Formula & Space group & Case & Method & Remark & Smallest eigenvalue of the on-site force-constant matrix of Rh [eV/Å²] & Rh self-force constant in the principal direction of intermediate stiffness [eV/Å²] & on-site force constant of Rh along the stiffest direction [eV/Å²] \\
\hline
wurtzite GaN & P63mc & Rh on Ga's site, charge +2 & HSE06 & from a small supercell, whose images affect the defect strongly & 19.8 & 22.4 & 22.4 \\